Simulation summary

ScBi<sub>2</sub>FeO<sub>6</sub> (scandium bismuth iron oxide) (R3); PET-OMat-S (machine-learned potential); average volume per atom: 13.5 Å³ per atom
Fe2CoNi (P-6m2); EAM (force field); average volume per atom: 11.3 Å³ per atom
Ga<sub>2</sub>PAs (P3m1), (10-10) plane strained biaxially by -2%; PBEsol; average volume per atom: 20.7 Å³ per atom
PbSrPI (Pmm2); PBE+D3(BJ); average volume per atom: 43.2 Å³ per atom
GaBN<sub>2</sub> (P3m1), (0001) plane strained biaxially by +1.6%; r2SCAN; average volume per atom: 8.9 Å³ per atom
Al<sub>3</sub>In<sub>2</sub>N<sub>2</sub>As<sub>3</sub> (R3m); r2SCAN; average volume per atom: 19.5 Å³ per atom
Cu<sub>2</sub>GaAlO<sub>4</sub> (copper gallium aluminum oxide) (P2/m), at 5 GPa; MACE-MPA-0+D3(BJ) (machine-learned potential); average volume per atom: 10.3 Å³ per atom
RbKRe4As4 (C2/m), +1.5% biaxial strain in the (010) plane; LDA; average volume per atom: 21.7 Å³ per atom